* CoNiSi4 (space group Pmmn), neutral Si-on-Co antisite defect, 24-atom cell, from the pure elements: DFT (PBEsol) formation energy 3.9 eV
* Cs3HF2 (space group Immm), neutral Cs vacancy defect (site 2 of 2), 30-atom cell, from the pure elements: DFT (PBEsol) formation energy 2.8 eV
* GeSi3O8 (space group C2), neutral Si vacancy (site 2 of 2), 24-atom cell, from the pure elements: DFT-LDA (remark: doubtful: it includes the strain energy of another functional's geometry) formation energy 16.1 eV
* Sc7InN8 (space group Cmmm), neutral N vacancy defect (site 4 of 4), 32-atom cell, from the pure elements: DFT (PBE) formation energy 3.6 eV
* Al2TeSe (space group R3m), neutral Al interstitial, 28-atom cell, from the pure elements: PBE+D3(BJ) formation energy 1.8 eV
* cubic Sc2O3 (space group Ia-3), neutral Sc vacancy (site 1 of 2), 40-atom cell, Sc-rich: r2SCAN meta-GGA formation energy 14.7 eV
* HfZrO4 (space group Pc), neutral Hf vacancy defect, 24-atom cell, from the pure elements: LAK (remark: doubtful: it includes the strain energy of another functional's geometry) formation energy 17.3 eV
* β-tin-type InSb (space group I-4m2), neutral In vacancy, 32-atom cell, Sb-rich: DFT (PBEsol) formation energy 0.6 eV
* InAlAsSb (space group R3m), neutral In vacancy, 28-atom cell, from the pure elements: PBE+D3 (remark: doubtful: it includes the strain energy of another functional's geometry) formation energy 3.2 eV
* GeSi4C4Sn (space group Cm), neutral C interstitial, 30-atom cell, from the pure elements: SevenNet-l3i5 (machine-learned potential) formation energy 2.3 eV
* ZrPtSi2 (space group Pmma), neutral Zr vacancy defect, 32-atom cell, from the pure elements: DFT-LDA formation energy 3.1 eV
* L21 FeCo2Ge, neutral Fe-on-Co antisite defect, 32-atom cell, from the pure elements: DFT (PBEsol) formation energy -0.2 eV
* In2Ga3P2As3 (space group Cm), neutral As-on-Ga antisite defect (next to 2 As and 2 P), 30-atom cell, from the pure elements: DFT (PBEsol) (remark: doubtful) formation energy 1.9 eV
* La2O2Se (space group P-3m1), neutral La vacancy defect, 30-atom cell, from the pure elements: DFT (PBEsol) formation energy 11.1 eV
* CoAgAl2 (space group P4/mmm), neutral Al-on-Co antisite defect, under -2.4% of biaxial strain in the (001) plane (on the ordered crystal's own axes), 32-atom cell, from the pure elements: MACE-MPA-0 (machine-learned potential) formation energy 1.7 eV
* delta-WN (space group P-6m2), neutral C interstitial, 36-atom cell, W-rich: DFT (PBEsol) (remark: doubtful: it includes the strain energy of another functional's geometry) formation energy 2.7 eV
* HfZr2TiO8 (space group I-4), neutral Zr vacancy defect (4-fold site), 24-atom cell, from the pure elements: DFT (PBEsol) formation energy 15.3 eV
* Sr2MgWO6 (space group I4/m), neutral W-on-Mg antisite defect, 40-atom cell, from the pure elements: r2SCAN+D3(BJ)-ATM (remark: doubtful) formation energy 4.5 eV
* Sn2ZrPtS4Se4, neutral Sn-on-Se antisite defect (next to 2 Sn and 1 Zr) in a sheet, 36-atom cell, from the pure elements: r2SCAN+rVV10 (remark: doubtful: it includes the strain energy of another functional's geometry) formation energy 2.5 eV
* TaNbRu6 (space group P4/mmm), neutral Ru vacancy defect (next to 4 Nb and 8 Ru), 32-atom cell, from the pure elements: rev-vdW-DF2 (remark: doubtful: it includes the strain energy of another functional's geometry) formation energy 2.4 eV
* Pb2ZrTiO6 (space group P4mm), neutral O vacancy defect (next to 1 Zr), 30-atom cell, from the pure elements: DFT (PBE) formation energy 4.9 eV
* Mn2GaAl2Ge (space group P4mm), neutral Mn vacancy defect, 24-atom cell, from the pure elements: DFT (PBE) formation energy 1.4 eV
* In2GaAlN4 (space group Pm), neutral Ga interstitial, 32-atom cell, from the pure elements: MS2 (remark: doubtful: it includes the strain energy of another functional's geometry) formation energy 4.4 eV
* Hf2ZrCN2 (space group P-3m1), neutral Zr vacancy defect, 24-atom cell, from the pure elements: revPBE (remark: doubtful: it includes the strain energy of another functional's geometry) formation energy 2.7 eV